DFT results

ωB97X-D3(BJ) run on product complex in the Al(C2H5)2(SiH3) + SiH3CH2CH3 silylation channel of the gas-phase Al(C2H5)3 + Si2H6 reaction, singlet finished: entropy at 298 K and 1 bar relative to the separated reactants = -155.7 J/(mol K), Al-Si distance (additional bond between the two reactants) = 3.10 Å, Al-Si Mayer bond order (additional bond between the two reactants) = 0.16, Al-H distance (additional bond between the two reactants) = 1.96 Å, Al-H Mayer bond order (additional bond between the two reactants) = 0.20, total Hirshfeld charge on the first reactant's atoms = -0.01 e
RPBE//r2SCAN+rVV10 run on fluorinated wurtzite ZnO(10-10) with 11.9 F/nm², reaction Zn* + NMe3(g) → Zn(NMe3)* at a top Zn atom (originally bonded to 4 F and 1 O), 1.34 nm² cell (remark: not checked against measurements; a state may be metastable; the surface is metastable, as it has a lower form) finished: reaction energy of the ligand's uptake = -0.14 eV
transition-state theory on CCSD(T)//ωB97M-V run on gas-phase reaction Se(vinyl)2 → SeH(vinyl) + C2H2 (remark: not checked against measurements) finished: log10 of the high-pressure rate constant in s⁻¹ (200 °C) = -21.3, log10 of the high-pressure rate constant in s⁻¹ (300 °C) = -15.1, log10 of the high-pressure rate constant in s⁻¹ (400 °C) = -10.8
HISS run on an O vacancy near the interface of amorphous Al2O3 on amorphous In3GaZn2O8, 5.2 Å into the amorphous Al2O3 from interface 2, at a site bonded to 3 Al (remark: one site in one model; shallow levels aren't counted; the defect moves or rebonds away from this site; a lower structure may be missing) finished: stable charge across the gap of amorphous In3GaZn2O8 = 2 e
r2SCAN on HSE06 geometries run on θ-Al2O3 in C2/m, N on O's site, charge 0, spin 1/2, on the O site with 3 Al at a mean 1.79 Å, about Cs symmetry, nucleus: O with 3 Al at 1.76 to 1.88 Å, 2.9 Å from the atom with the most spin (remark: in a test radical the isotropic part was over 25% off the all-electron value) finished: isotropic ¹⁷O hyperfine coupling a = -4.58 MHz, axial ¹⁷O hyperfine coupling b (A∥ = a + 2b) = -4.25 MHz
ωB97M(2)//PBE0-D3(BJ) run on the gas-phase reaction Hf(NHiPr)(NMe2)3 → Hf(NH2)(NMe2)3 + propene (remark: not checked against measurements) finished: reaction enthalpy at 298 K = 73.2 kJ/mol
harmonic transition-state theory on optB88-vdW//rev-vdW-DF2 run on surface reaction HfCl3(a) → HfCl2(a) + Cl(a) on the Si termination of HfSi(210) (unit cell axes b < c < a) (remark: the same calculation in rev-vdW-DF2 missed its lab check on barriers) finished: log10 of the forward rate constant in s⁻¹ (200 °C) = 3.2, log10 of the forward rate constant in s⁻¹ (300 °C) = 4.8, log10 of the forward rate constant in s⁻¹ (400 °C) = 5.9, log10 of the backward rate constant in s⁻¹ (300 °C, per site at unit coverages) = 9.7
RPBE ΔSCF on r2SCAN+rVV10 geometries run on pristine Mo(110), Ru atom (bonded to 4 O) of intact adsorbed RuO4, coverage 0.89 per nm² (remark: its lab check passed, but had no case like this; partly dissociated, with a bond stretched by over 18%; its calibration, in a metal, may not carry over; at best metastable, as a reacted form is lower; less sure for a transition metal in a compound) finished: core-level Ru 3d5/2 binding energy (from the Fermi level, calibrated to one measured line) = 280.78 eV
HSE06 hybrid DFT run on wurtzite GaN in P63mc, Sb on N's site, charge +1, spin 1/2, about C1 symmetry, nucleus: Ga with 4 N at 1.92 to 1.95 Å, 4.98 Å from the atom with the most spin (remark: the isotropic part lacks core polarization) finished: isotropic ⁶⁹Ga hyperfine coupling a = 16.3 MHz, axial ⁶⁹Ga hyperfine coupling b (A∥ = a + 2b) = 3.50 MHz
HSE06 (partly with r2SCAN force constants) + T-matrix and Boltzmann transport run on 4H-SiC, Zn replacing Si, 4H polytype, hexagonal (h) Si site, neutral, 2 unpaired electrons, 1e20 defects/cm³, averaged over directions (remark: the same calculation in r2SCAN missed its lab check; leaves out scattering by the defect's spin or reorientation; rough, as its electronic state depends on the k-points) finished: reduction of the lattice thermal conductivity at 300 K = 64 %, added thermal resistivity at 300 K = 3.8 m K/kW
PBE0-D3(BJ) run on gaseous WO2I2 finished: W-I distance (centre to ligand) = 2.60 Å, W-O distance (centre to ligand) = 1.687 Å, intrinsic atomic orbital charge on the central W = 1.46 e, Bader charge on the central W = 2.39 e
DFT-LDA run on perovskite BaSnO3, (111) film at 0% biaxial strain, space group R-3c, pseudocubic axes a ≤ b ≤ c, single domain at 0 K and fixed strain (remark: not checked against measurements; its symmetry isn't settled) finished: mean static permittivity = 20.4, static permittivity normal to the film = 20.8, static permittivity along a = 20.3, static permittivity along b = 20.4, static permittivity along c = 20.4
DFT (PBEsol) run on layered hexagonal (held flat) AlN with Sc on 37.5% of the cation sites, stress-free, one quasi-random Al30Sc18N48 cell (remark: the same calculation in HSE06 missed its lab check) finished: calculated band gap (counting any defect levels) = 1.5 eV
LAK + Landauer transport run on Σ17(410)[001] symmetric tilt interface in a bicrystal of fcc Ag (remark: the same calculation in r2SCAN missed its lab check) finished: specific resistance = 0.120 fΩ m², mean electron reflection probability = 9.44 %, Landauer conductance per area = 0.7887 ×10¹⁵ S/m²
HSE06 hybrid DFT run on β-Ga2O3 in C2/m, Al on Ga's site next to interstitial O, charge +1, spin 1/2, on the Ga site with 6 O at a mean 2.00 Å, about C1 symmetry, nucleus: O with 3 Ga at 1.89 to 2.09 Å and 1 Al at 1.96 Å, 2.54 Å from the atom with the most spin finished: principal ¹⁷O hyperfine value (smallest in size) = -0.01 MHz, principal ¹⁷O hyperfine value (middle in size) = -0.13 MHz, principal ¹⁷O hyperfine value (largest in size) = -8.23 MHz, core-polarization part of the isotropic ¹⁷O hyperfine coupling = 1.93 MHz
r2SCAN meta-GGA run on zinc-blende ZnSe in F-43m, N on Se's site finished: Bader charge of the N atom (defect charge -1) = -1.47 e
r2SCAN+rVV10 run on polar orthorhombic (Pca21) HfO2, (101) film at 0% biaxial strain, uniform polarization reversal through the tetragonal structure (remark: not checked against measurements) finished: switching barrier = 87.5 meV per formula unit, spontaneous polarization (half the charge switched along c) = 54.0 μC/cm², spontaneous polarization (normal to the film) = 38.8 μC/cm²
r2SCAN+rVV10 run on Ir_6 cluster on the clean NiAl(110) surface (remark: this method missed its lab check; reactions weren't searched for, so a lower one may exist) finished: energy of a form that breaks surface bonds, relative to the lowest intact form = -1.02 eV
HSE06 (relaxed in HSE06) run on F at an interstitial site in amorphous In-Ga-Zn oxide (In:Ga:Zn = 4:1:1 at. ratio), at a site where it rests at charge -1 as a fluoride ion, with F bonded to In at 2.13 Å, In at 2.17 Å, Fermi level at the conduction band minimum, against ½F2 (remark: a learned potential made the glass; not checked against measurements; one site in one model; includes a lasting rearrangement of the glass) finished: formation energy (charge -1) = -3.02 eV
rev-vdW-DF2 run on an adatom of S on free-standing monolayer WS2 (2H) under 2% biaxial tension (remark: not checked against measurements) finished: formation energy when neutral (from α-S) = 1.16 eV, formation energy when neutral (W-rich) = 2.39 eV, formation energy when neutral (S-rich) = 1.16 eV
RPBE//rev-vdW-DF2 run on CCHC(CC)CHCHCC on Ru(0001) with 9.8 preadsorbed O atoms per nm², 1.02 nm² cell (remark: the same calculation in rev-vdW-DF2 missed its lab check on clean surfaces; the layer rearranges into a higher form than its reference, and a lower one may exist; an adsorbed state may be short-lived) finished: formation energy (against CH4(g) and H2(g)) = 17.24 eV, change in adsorption energy from the clean surface (positive if weaker) = 4.15 eV
ωB97M-V//ωB97X-D3(BJ) run on the gas-phase dissociative ionization e⁻ + NiCl2(SMe2) → NiCl2⁺ + Me2S + 2 e⁻ (remark: not checked against measurements; a ground state's spin is unsure; spin-contaminated) finished: thermochemical threshold energy at 0 K = 12.48 eV
rev-vdW-DF2 run on tmm adsorbed on N-terminated ε-TaN(10-11), tmm: trimethylenemethane finished: net Bader charge on the adsorbate = -0.90 e, work function change on adsorption (one adsorbate per 1.12 nm²) = -0.18 eV, highest harmonic wavenumber of the adsorbate = 3120 cm-1
LAK + Boltzmann transport with a constant relaxation time run on yttrium telluride YTe3 in Cmcm, r2SCAN structure, axes a < c < b (remark: the same calculation in r2SCAN missed its lab check on Hall coefficients for a constant mean free path; without dispersion, so weakly bound layers or chains may lie too far apart; so anisotropic that a polycrystal's value can lie far from the mean; numerically unsure, as it hardly conducts in one direction) finished: ordinary weak-field Hall coefficient at 295 K (negative if electron-like) (field along a) = -7.02 ×10⁻¹⁰ m³/C, ordinary weak-field Hall coefficient at 295 K (negative if electron-like) (field along b) = 0.653 ×10⁻¹⁰ m³/C, ordinary weak-field Hall coefficient at 295 K (negative if electron-like) (field along c) = -9.33 ×10⁻¹⁰ m³/C, ordinary weak-field Hall coefficient at 295 K (negative if electron-like) (averaged over directions) = -5.23 ×10⁻¹⁰ m³/C
DD-PBE0 run on Cl_O in amorphous In-Zn oxide (In:Zn = 2:1), mean over sites (remark: a learned potential made the glass; not checked against measurements; some sites trap no further electrons; some of its traps are shallow in r2SCAN, and may ionise in a larger cell) finished: transition level below conduction band (+1/-1) = -0.80 eV
rev-vdW-DF2 run on Co(CH3C(O)CHC(CH2)O)(acac)2 adsorbed on Si-terminated CoSi2(111), acac: acetylacetonate (remark: some starts fell apart, so it may be short-lived) finished: longest C-O bond length within the adsorbate = 1.36 Å
PBE0-D3(BJ)/SMD//B3LYP-D4 with no outer waters and a literature proton hydration energy run on the aqueous half-reaction [MoOCl(OH)2(H2O)2] + e⁻ ⇌ [MoCl(OH)4(H2O)]⁻ (remark: the same calculation in ωB97M-V/SMD missed its lab check; the method's mean absolute error on like measurements is 0.38 V) finished: standard reduction potential vs SHE = -0.64 V
r2SCAN meta-GGA run on diamond-cubic Ge in Fd-3m, O on Ge's site, at the measured lattice, charge -2, Cs symmetry, local vibrational mode: the 2nd highest of 2 finished: isotope shift of the harmonic wavenumber (¹⁸O in place of ¹⁶O at the defect's O) = -4.6 cm-1
HSE06 hybrid DFT run on bixbyite Y2O3, complex of F replacing O and F replacing O, in its lowest form at each charge (remark: the supercell may bias an open shell's anisotropy; not checked against measurements) finished: slope of the formation energy with tensile biaxial strain in the (001) plane (charge -1, Fermi level at the valence band top, minimum over orientations) = -112 meV/%, slope of the formation energy with tensile biaxial strain in the (001) plane (charge -1, Fermi level at the valence band top, maximum over orientations) = -77 meV/%, slope of the formation energy with tensile strain under uniaxial stress along [110] (charge -1, Fermi level at the valence band top, minimum over orientations) = -54 meV/%, slope of the formation energy with tensile strain under uniaxial stress along [110] (charge -1, Fermi level at the valence band top, maximum over orientations) = -21 meV/%
HSE06 on r2SCAN geometries run on a-InGaZnO (In:Ga:Zn = 2:1:3), Ga atom (bonded to 5 O at 1.82 to 2.15 Å), defect-free, quenched sample 2 (remark: such values missed their lab check; a learned potential made the glass) finished: quadrupole coupling C_Q of ⁷¹Ga = -31.7 MHz
transition-state theory on PBE0-D3(BJ) run on the gas-phase reaction GeMe3(OMe) → GeHMe3 + HCHO (remark: not checked against measurements) finished: log10 of the high-pressure rate constant in s⁻¹ (200 °C) = -15.8, log10 of the high-pressure rate constant in s⁻¹ (300 °C) = -10.8, log10 of the high-pressure rate constant in s⁻¹ (400 °C) = -7.2
B3LYP-D4/C-PCM with no outer waters run on aqueous-phase [ZrCl2(OH)3(H2O)]−, octahedral, singlet finished: highest harmonic wavenumber = 3834 cm-1